We ran r2SCAN+rVV10 on the band of the antisymmetric C-H stretch of CH2 bonded to C and Ga (mixed with the antisymmetric C-H stretch of CH3 bonded to C; one mode per cell) at the reacting site after the step O-H* + GaEt3 → O-GaEt2* + C2H6 on hydroxylated m-HfO2(-111) surface (OH coverage: 2.3 nm⁻² terminal, 2.3 nm⁻² bridging) (1.3 nm² per periodic cell) (remark: the product may have lower forms) and found that its avg. bond length (stretching bonds) is 1.096 Å and its Cartesian spring constant between the bonded atoms along the internuclear axis is 29.2 eV/Å².